First-principles data

RPBE run on interstitial H at the Σ11 (113)[1-10] symmetric tilt grain boundary in fluorite CoSi2, one solute atom per 0.94 nm² (remark: not checked against measurements) finished: segregation energy from an interstitial site in bulk CoSi2 (negative if bound) (most stable site) = -0.48 eV
r2SCAN run on amorphous InGaZnO_x (In/Ga/Zn molar ratio 3/1/2), O atom (bonded to 3 In; 3.57 Å from the defect) at an O vacancy holding one H (charge -1; as H on metal; the missing O was bonded to 2 In and 1 Ga; nearest metals In at 2.0 Å, In at 2.3 Å, Ga at 2.4 Å, Ga at 3.0 Å and Zn at 3.5 Å) (remark: not checked against measurements; a learned potential made the glass; metals trap two of the electrons, and in HSE06 such forms are almost never as stable as charge +1; without the cell's charged background, about 0.2 eV higher per unit of positive charge; with the core hole its sign may differ) finished: initial-state O 1s binding-energy shift (relative to its element's mean in the defect-free film) = -0.39 eV, initial-state O 1s binding-energy shift (relative to the same atom without the defect) = 0.07 eV